First-principles data

r2SCAN+rVV10 with HSE06 band edges predicts that the Zn interstitial (Zn<sub>i</sub>) in orthorhombic Sb<sub>2</sub>Se<sub>3</sub> (remark: a further charge may be stable; a lower state may be missing) has a highest thermodynamically stable charge state of 2 e and a lowest value of q among the stable charge states of 0.00 e. optB88-vdW//rev-vdW-DF2 gives the elementary step AlHF* → AlF* + H* at the Al/Ru-terminated (110) surface of RuAl (remark: this method puts whole depositions too far uphill) a ΔE of reaction with adsorbates at infinite separation of 0.08 eV. ωB97X-D3(BJ) predicts that the gas-phase formation of In(SiHCl<sub>2</sub>)F<sub>2</sub> and HF from InF<sub>3</sub> and SiH<sub>2</sub>Cl<sub>2</sub> by silylation has an entropy change of the reaction at 298 K and 1 bar of -9.1 J/(mol K) and a zero-point vibrational energy contribution to the heat of reaction of -0.2 kJ mol⁻¹. r2SCAN predicts that V_Si near the interface of SiO<sub>2</sub> on strain-relaxed Si<sub>0.5</sub>Ge<sub>0.5</sub>(001) (3.3 Å deep in Si<sub>0.5</sub>Ge<sub>0.5</sub> from interface 2, site coordinated by 2 Ge and 2 Si) (remark: one site in one model; a nearby site is lower; a lower state of another sort isn't counted; includes a wider rearrangement of the stack; the same calculation in HSE06 missed its lab check) has a spacing of the (q/q−1) and (q+1/q) charge transition levels, U_eff = ε(q/q−1) − ε(q+1/q), at q = +1 of 0.63 eV, a spacing of the (q/q−1) and (q+1/q) charge transition levels, U_eff = ε(q/q−1) − ε(q+1/q), at q = 0 of 0.30 eV and a spacing of the (q/q−1) and (q+1/q) charge transition levels, U_eff = ε(q/q−1) − ε(q+1/q), at q = -1 of 0.50 eV. HSE06 on r2SCAN geometries gives an O atom (bonded to 4 Zn; 2.70 Å from the defect) at an O vacancy holding one H (charge -1; as H on metal; the missing O was bonded to 1 Ga and 2 Zn; nearest metals Ga at 1.5 Å, Zn at 1.5 Å, Zn at 1.9 Å, Zn at 3.1 Å and Zn at 3.2 Å) in amorphous Ga-Zn oxide (Ga:Zn = 1:5) (remark: such values missed their lab check; a learned potential made the glass; it may ionize in a larger cell; metals trap two of the electrons, and in HSE06 such forms are almost never as stable as charge +1) a ¹⁷O quadrupolar coupling constant C_Q of 2.02 MHz. rev-vdW-DF2 predicts that CH<sub>2</sub>CNH adsorbed on the Al-terminated NiAl(100) surface has a shortest C-Al distance (adsorbate C, surface Al) of 2.03 angstrom, a shortest N-Al distance (adsorbate N, surface Al) of 1.93 angstrom, a C–H bond length in the adsorbate of 1.10 angstrom, a d(C–C) in the adsorbate of 1.43 angstrom, a C–N bond length in the adsorbate of 1.34 angstrom and a N–H bond length in the adsorbate of 1.03 angstrom. HSE06 gives the vacancy–Ag complex (VO–AgZn) in wurtzite ZnO [P6<sub>3</sub>mc] (charge +2, spin 1/2, about Cs symmetry, nucleus: O with 4 Zn at 1.96 to 1.97 Å, 5.19 Å from the atom with the most spin) an isotropic ¹⁷O hyperfine constant A<sub>iso</sub> of -2.15 MHz, a ¹⁷O dipolar hyperfine coupling T (A∥ = a<sub>iso</sub> + 2T) of -1.97 MHz, a C<sub>Q</sub>(¹⁷O) of -0.64 MHz, a η<sub>EFG</sub> of 0.22, a Voronoi spin population of the atom of 0.011 electrons and a p-orbital spin population in the atom's PAW sphere of 0.010 electrons. LAK on r2SCAN geometries predicts that an O atom (bonded to 2 Ga; 3.35 Å from the defect) at an O vacancy with one H 4.3 Å away (charge +1; as H on metal; the missing O was bonded to 3 Ga and 1 Zn; the metals nearest to the vacant site are Ga at 2.1 Å, Zn at 2.2 Å, Ga at 2.4 Å, Ga at 2.5 Å and Ga at 3.1 Å) in low-density amorphous InGaZnO<sub>4</sub> (5.53 g/cm³) (remark: such values missed their lab check; a learned potential made the glass; the structure isn't a minimum in HSE06) has a ¹⁷O quadrupolar coupling constant C_Q of 4.75 MHz. HSE06 predicts that the F–Mn complex (F<sub>i</sub>–Mn<sub>Ga</sub>) in wurtzite GaN (charge 0, spin 3/2, about Cs symmetry, nucleus: Ga with 4 N at 1.94 to 1.98 Å, 3.22 Å from the atom with the most spin, mean of 2 alike) (remark: the isotropic part lacks core polarization) has an A<sub>iso</sub>(⁶⁹Ga) of 19.2 MHz and a Ga-69 dipolar hyperfine constant A<sub>dip</sub> (A∥ = A<sub>iso</sub> + 2A_dip) of 1.14 MHz. PBEsol on r2SCAN+rVV10 geometries gives an isolated TiO<sub>2</sub>(101) slab of 6 cation layers cleaved from bulk anatase (I41/amd) (2x1 cell, bare film, Nd-doped at 2 Ti sites with 1 O vacancy, cell area 39 Å², dopants in the 2nd cation layer) (remark: the same calculation in r2SCAN+rVV10 missed its lab check; includes a move of the O vacancy to the surface) a neodymium segregation energy relative to the mid-slab position, negative values favorable of -0.124 eV per Nd. LAK on r2SCAN geometries gives an In atom (bonded to 4 O; to 6 O without the defect; 2.69 Å from the defect) at an O vacancy (charge +2; the missing O was bonded to 3 In and 1 Zn; nearest metals In at 2.1 Å, In at 2.4 Å, In at 2.7 Å, Zn at 2.8 Å and Zn at 3.4 Å) in amorphous phase of In-Ga-Zn-O with 2:1:3 cation stoichiometry (remark: such values missed their lab check, which had only other elements; a learned potential made the glass; includes a lasting rearrangement of the glass) a C_Q(¹¹⁵In) of -229 MHz. rev-vdW-DF2 gives the reaction Ni(iPr-amd)2(g) + 4 SiH3Cl(g) → NiSi2(s) + 2 CH3CH(CH3)NCHCH3(g) + 2 SiCl2(g) + 2 CH3CN(g) + C2H2(g) + 8 H2(g) (iPr-amd: N,N'-diisopropylacetamidinate) (remark: this method missed its lab check, putting depositions too far uphill) a ZPE-uncorrected reaction energy (electronic energies only) of 6.56 eV, a ΔG at 200 °C with each gas at 1 bar of -1.35 eV, a ΔG at 300 °C with each gas at 1 bar of -2.76 eV and a ΔG at 400 °C with each gas at 1 bar of -4.18 eV.